Nb (110)/ZrO2 (210) (polar orthorhombic hafnia type) stack
functional: r2SCAN+rVV10
interlayer distance at the interface: 1.40 Å

Nb (110)/Sr-terminated orthorhombic perovskite-structured SrZrO3 (010) stack
functional: r2SCAN+rVV10
interlayer distance at the interface: 2.49 Å

Cr (110)/TiO2 (101) (rutile type) stack
functional: r2SCAN+rVV10
interlayer distance at the interface: 1.34 Å

TiAl (101)/HfO2 (100) (polar orthorhombic hafnia type) stack
functional: r2SCAN+rVV10
interlayer distance at the interface: 1.43 Å

Co (0001)/X2 oxyorthosilicate-structured Y2SiO5 (001) stack
functional: r2SCAN+rVV10
interlayer distance at the interface: 1.48 Å

W (110)/wurtzite-structured ZnO (11−20) stack
functional: r2SCAN+rVV10
interlayer distance at the interface: 1.74 Å

V(110) on BeO(10−10) (wurtzite structure)
functional: r2SCAN+rVV10
interlayer distance at the interface: 2.09 Å

TiN (001)/lithium niobate-structured LiNbO3 (11−20) stack
functional: r2SCAN+rVV10
interlayer distance at the interface: 1.92 Å

Mo(110) on Ca-ended CaZrO3(010) (orthorhombic perovskite structure)
functional: r2SCAN+rVV10
interlayer distance at the interface: 2.36 Å

Ti (0001)/β-YF3-structured YF3 (010) stack
functional: r2SCAN+rVV10
interlayer distance at the interface: 1.66 Å

Fe(110) on LaInO3(010) (orthorhombic perovskite structure)
functional: r2SCAN+rVV10
interlayer distance at the interface: 1.66 Å

Pd(001) on LiF(001) (rock salt structure)
functional: r2SCAN+rVV10
interlayer distance at the interface: 2.73 Å

Cd (0001)/Ti-terminated tetragonal perovskite-structured PbTiO3 (100) stack
functional: r2SCAN+rVV10
interlayer distance at the interface: 2.68 Å

Ta (110)/ZrO2 (100) (polar orthorhombic hafnia type) stack
functional: r2SCAN+rVV10
interlayer distance at the interface: 1.35 Å

RuAl (110)/spinel-structured MgAl2O4 (001) stack
functional: r2SCAN+rVV10
interlayer distance at the interface: 2.26 Å

Fe(110) on In2O3(0001) (corundum structure)
functional: r2SCAN+rVV10
interlayer distance at the interface: 1.99 Å